{"formula": "amorphous InGaZnO4 with 6.9 OH per nm²", "case": "Cl atom (bonded to Ga of the surface; accepting 2 H bonds from O) of reacted SiCl4 (split into Cl3Si (on O) and Cl (on Ga)), coverage 0.86 per nm²", "xc": "r2SCAN+rVV10", "remark": "one small patch, and a learned potential made the glass; the surface is metastable, as it has a lower form; other products may be lower", "length of the Cl-Ga bond to the substrate [Å]": 2.32, "shortest H-bond length H···A (accepted from O) [Å]": 2.23, "height above the topmost non-hydrogen atom of the adsorbate-free surface [Å]": -0.7}